DFT results

formula & symmetry & case & theory & result \\
\hline
TiZrSn2As2 & P4mm & on the lattice of TiZrSn2Sb2 & LDA & electronic density of states near the Fermi level (within about 0.2 eV) 0.564 states/eV per atom \\
ScAu2Zn & Fm-3m & - & HISS & electronic density of states near the Fermi level (within about 0.2 eV) 0.379 states/eV per atom; Fermi-surface average of v$_F$ 9.337 10⁵ m/s \\